According to r2SCAN meta-GGA, CaAgCu<sub>4</sub>O<sub>8</sub> [I-4] (remark: the magnetic order is undecided) has a magnetization M of 0.07 μB/atom.

At the r2SCAN meta-GGA level, KBa<sub>3</sub>Ag<sub>4</sub>O<sub>8</sub> [I4/mmm] shows a magnetization M of 0.00 μB/atom.

According to r2SCAN meta-GGA, NaSrAgC<sub>4</sub> [R3m] has a magnetization M of 0.00 μB/atom.

At the r²SCAN+U level, SrV<sub>4</sub>O<sub>10</sub> [C2/m] shows a magnetization M of 0.00 μB/atom.